Computed values

1. K2VBr6 (C2/m), (110) surface plane, 11.7 Å film: r2SCAN ionization potential 6.3 eV
2. Mg2SeI2 (P-3m1), sheet, 3 layers: r2SCAN ionization potential 6.4 eV
3. BaMgS2, film, in (001) orientation,, about 9 Å thick (on the ordered crystal's own axes), with Pb for the outermost Ba: TASK ionization potential 5.5 eV
4. CaCuAs (P-62m), (10-10) surface plane, 17.5 Å film: HSE06 ionization potential 2.6 eV
5. CdSn3Se4 (R-3m), (10-10) surface plane, 3.6 Å film: WC ionization potential 4.5 eV
6. Ba2AuSb, film, in (110) orientation,, about 12 Å thick (on the ordered crystal's own axes), with P for the outermost Sb: HSE06 ionization potential 3.0 eV
7. SrAgP (P63/mmc), (11-20) surface plane, 4.4 Å film: HSE06 ionization potential 3.7 eV
8. RbK2H2F (I4/mmm), (110) surface, 11.2 Å film: PBEsol ionization potential 3.6 eV
9. SbP5 (P21/m), (001) surface plane, 10.8 Å film: r2SCAN ionization potential 5.0 eV
10. gallium vanadate (Cmcm), (110) surface plane, 13.8 Å film: r2SCAN ionization potential 4.4 eV
11. In5NP3As (R3m), (11-20) surface plane, 8.1 Å film: rSCAN ionization potential 5.5 eV
12. KO3I (P21/m), (010) surface plane, 9.6 Å film: PBEsol ionization potential 6.5 eV
13. Na4SnSe4 (P-421c), (101) surface, 10.8 Å film: PBEsol+D3(BJ) ionization potential 4.7 eV
14. SnZnO2 (Pm), (010) surface plane, 11.9 Å film: PBEsol ionization potential 4.3 eV
15. RhAsTe (Pca21), (010) surface plane, 12.3 Å film: r2SCAN ionization potential 5.1 eV
16. ZrTaN3 (Pnma), (100) surface plane, 11.4 Å film: r2SCAN ionization potential 5.7 eV
17. CuHfNS (R-3m), (11-20) surface plane, 7.2 Å film: HSE12 ionization potential 6.1 eV
18. GaAl2As3 (P63mc), (10-10) surface, 6.9 Å film: PBEsol ionization potential 5.3 eV
19. ordered CdS0.4Se0.6 (I-4m2), (100) surface plane, 8.5 Å film: PBEsol ionization potential 5.8 eV
20. ordered PtS1.5Se0.5, 2D form: HLE17 ionization potential 7.6 eV
21. CsRbAuCl (R3m), (11-20) surface, 12.0 Å film: PBEsol ionization potential 4.7 eV
22. CaLa2Ru (C2/m), (100) surface, 6.3 Å film: HSE12 ionization potential 2.7 eV
23. ZrSnS4 (Cm), 2D form, 1 layer: r²SCAN+D3(BJ) ionization potential 6.9 eV
24. CaMg2S3 (Immm), (010) surface plane, 5.4 Å film: LDA ionization potential 5.6 eV